First-principles data

TaNb3W2Mo6 (space group Immm) by DFT (PBEsol) => computed band gap 0.0 eV
C26H16O2 (space group P2/c) by r2SCAN+D3(BJ) => volume 9 Å³ per atom
Cu₇Fe (space group I4/mmm) by DFT (PBEsol) => net magnetic moment 0.0 μB per atom
Li₂AgP (space group Cmcm) by r2SCAN meta-GGA (remark: doubtful: the gap is so narrow that the bands may be inverted) => hole mass (harmonic mean over directions) 0.226 m_e
Cs₂SnF₆ (space group Fm3̄m) by DFT (PBEsol) => density 4.376 g/cm³, mean distance to the nearest neighbour 2.265 Å, lattice constant a 9.113 Å, mean distance from the Sn site to its 6 nearest neighbours 1.989 Å
TeAsI (space group P2₁/m) by GLLB-SC => mean electron effective mass 0.27 electron masses
Sc₂PSe (space group Pmmn) by DFT (PBEsol) => density of states within about 0.2 eV of the Fermi level 0.324 states/eV per atom, shear modulus (Hill average) 62.78 GPa, Young's modulus (Hill average) 154.4 GPa, Poisson's ratio (Hill average) 0.230, longitudinal speed of sound in a polycrystal 6.386 km/s, transverse speed of sound in a polycrystal 3.783 km/s
NaLiSc₂S₄ (space group P3m1), at 8 GPa by HSE06 hybrid DFT => change in volume -10.50 %
BaCo₂Si (space group P6₃/mmc) by r2SCAN meta-GGA (remark: doubtful) => elastic constant C44 8.51 GPa, Poisson's ratio (Hill average) 0.329, longitudinal speed of sound in a polycrystal 4.631 km/s, transverse speed of sound in a polycrystal 2.337 km/s, elastic Debye temperature 283.5 K
Cu₂ZnSi₂ (space group C2/m) by DFT (PBEsol) => formation energy 0.0 eV per atom
KAg₂AsO₄ (space group I222) by HSE06 hybrid DFT => computed band gap 1.9 eV
W₄IrRh₃ (space group Fmm2) by PET-OMat-S (machine-learned potential) => bulk modulus 285 GPa
C₂H₆Cl₅SeTa (space group Cmc2₁) by r2SCAN meta-GGA => computed smallest direct gap 2.517 eV
AgMg₅ (space group I4/mcm) by PET-MAD-S 1.6 (machine-learned potential) => volume 22 Å³ per atom
Cd2Al2Te5 (space group P-3m1) by HSE12s => computed smallest direct gap 0.843 eV
Sc₂BiSe (space group R3m) by HSE06 hybrid DFT => computed band gap 0.0 eV
Hf3IrAu2Al3 (space group P-62m), at 12 GPa by DFT (PBEsol) => reflectance at 589 nm 51.39 %, refractive index at 589 nm 3.253, extinction coefficient at 589 nm 2.946, refractive index at 193 nm 1.951, extinction coefficient at 193 nm 2.181
Y₂Ni₃ZnGe₄ (space group P4̄m2), at 12 GPa by DFT (PBEsol) => density of states within about 0.2 eV of the Fermi level 0.324 states/eV per atom
CoAu₃C₆N₆ (space group P3̄1m) by DFT-LDA => computed band gap 2.9 eV
HgCoC₄N₄Se₄ (space group I4̄) by HISS => computed band gap 3.6 eV
Ag₂VPO₆ (space group C2/m) by DFT (PBEsol) => computed smallest direct gap 1.454 eV
Tl₄RuO₄ (space group C2/m) by r2SCAN meta-GGA => mean distance from the Tl site to its first shell of neighbours 2.903 Å
SrPtAg₄ (space group P6̄m2) by SevenNet-l3i5 (machine-learned potential) => shear modulus (Hill average) 26.60 GPa, Young's modulus (Hill average) 71.29 GPa, elastic constant C11 98.64 GPa, elastic constant C12 52.44 GPa, elastic constant C13 58.44 GPa, elastic constant C33 147.6 GPa
C₂H₈Cl₂N₄O₂Zn (space group P1̄) by MACE-MPA-0+D3(BJ) (machine-learned potential) => formation energy -0.8 eV per atom